Simulation summary

DFT-r2SCAN run on P substituting for Si at the Σ9 (221)[1-10] symmetric tilt grain boundary in fluorite CoSi2, substituting on the most open Si site, one solute atom per 1.27 nm² (remark: not checked against measurements) finished: energy of the segregated solute minus that of the solute on a substitutional site in bulk CoSi2 = 0.13 eV
DFT-r2SCAN run on Cu-for-Si substitution at the Si-terminated CoSi2(111)/Ta-terminated TaN(0001) (WC-type) CSL interface, one solute atom per 0.86 nm², matched at 7:12 surface cells, rotated by 10.9°, TaN strained by -2.2% and -2.2% (remark: not checked against measurements; an idealized interface, with no sites tried inside the TaN) finished: ΔE_seg for the lowest-energy segregation site, bulk CoSi2 substitutional reference (negative = attractive) = -0.73 eV